Simulation summary

Ca4Mg3 [R-3, rhombohedral] by DFT (LDA) -> density of states within about 0.4 eV of the Fermi level 0.928 states/eV per atom
PbSe4Zn3 [Pm-3m, cubic] by DFT-PBEsol -> density of states within about 0.4 eV of the Fermi level 0.175 states/eV per atom, shear modulus (Hill average) 31.95 GPa, Young's modulus (Hill average) 83.11 GPa, highest zone-centre vibration of the computed cell 197.1 cm⁻¹, Poisson's ratio (Hill average) 0.301, longitudinal speed of sound in a polycrystal 3.973 km/s
LaMg9Sc2 [C2/m, monoclinic] by DFT-PBEsol -> density of states within about 0.4 eV of the Fermi level 0.923 states/eV per atom
Al8CoNiRh6 [I4/mmm, tetragonal] by hybrid DFT (HSE06) -> density of states within about 0.4 eV of the Fermi level 0.238 states/eV per atom